Simulation summary

| crystal | symmetry | theory | result |
|---|---|---|---|
| rhombohedral LuBN2 | R-3c | r²SCAN+rVV10 | mass per unit volume 8.57 g/cm³; energy relative to the most stable decomposition products 82 meV per atom; atomisation energy per atom 6.82 eV atom⁻¹ |
| LiHS | Pnma | HSE06 | calculated band gap 5.06 eV |
| orthorhombic KTaTeO6 | Imma | r²SCANh | calculated direct band gap 4.56 eV; calculated E_gap with SO coupling 4.11 eV; mass per unit volume 5.50 g/cm³; energy relative to the most stable decomposition products -69 meV per atom |
| cubic Ti2MnH6 | Fm-3m | r2SCAN | mass per unit volume 4.32 g/cm³; energy relative to the most stable decomposition products 96 meV per atom; atomisation energy per atom 3.24 eV atom⁻¹; total density of states (TDOS) at EF 0.39 per eV per atom |
| orthorhombic RuBr2F2 | Cmmm | r²SCAN+rVV10 | V/N 19.5 Å³ per atom |
| monoclinic BaMo2O4 | C2/m | r²SCAN+U | formation energy per atom -2.28 eV atom⁻¹ |
| rhombohedral EuSiF6 | R-3 | r2SCAN | shear modulus of elasticity 11 GPa; E 28 GPa |
| orthorhombic Ca2MgC6 | Cmce | r2SCAN | net magnetization 0.00 μ_B/atom |
| tetragonal EuAu2Al2 | I4/mmm | r2SCAN | maximum on-site magnetic moment 6.83 Bohr magnetons; magnetization 0.00 T; absolute spin polarisation at the Fermi level 0.0 %; FM stabilisation energy against the most favourable competing order -11 meV per magnetic atom |
| tetragonal K2LiMnP2 | P-4m2 | PBE | formation energy per atom -0.43 eV atom⁻¹ |
| Lu3Pt5Sn2 | P63/mmc | r2SCAN | V/N 19.5 Å³ per atom |
| KMo3Te3 | P63/m | r2SCAN | mass per unit volume 6.15 g/cm³; energy relative to the most stable decomposition products -68 meV per atom; atomisation energy per atom 4.09 eV atom⁻¹ |
| hexagonal Zr2Fe3Al | P63/mmc | r2SCAN | maximum on-site magnetic moment 2.34 Bohr magnetons; magnetization 0.00 T; absolute spin polarisation at the Fermi level 0.0 %; FM stabilisation energy against the most favourable competing order -15 meV per magnetic atom |
| cubic VFeRuSi | F-43m | r²SCAN+rVV10 | mass per unit volume 8.10 g/cm³; energy relative to the most stable decomposition products 41 meV per atom; atomisation energy per atom 5.82 eV atom⁻¹; total density of states (TDOS) at EF 0.51 per eV per atom |
| monoclinic U2O3Cl4 | C2/m | r²SCAN+rVV10 | mass per unit volume 6.39 g/cm³; energy relative to the most stable decomposition products 70 meV per atom; atomisation energy per atom 5.52 eV atom⁻¹ |
| monoclinic PtIn2Se4 | C2/m | r²SCAN+rVV10 | mass per unit volume 6.76 g/cm³; energy relative to the most stable decomposition products 92 meV per atom; atomisation energy per atom 3.68 eV atom⁻¹ |